First-principles data

Q: What does LAK on r2SCAN geometries give for an In atom (bonded to 5 O; 3.51 Å from the defect) at an O vacancy holding one H (charge +1; as H on metal; the missing O was bonded to 1 In and 3 Zn; nearest metals Zn at 1.7 Å, In at 2.2 Å, Zn at 2.4 Å, Zn at 2.5 Å and In at 3.3 Å) in amorphous ternary oxide containing indium and zinc in a mole ratio of 1 to 1 (remark: such values missed their lab check, which had only other elements; a learned potential made the glass)?
A: The indium-115 quadrupolar coupling C_Q is 163 MHz.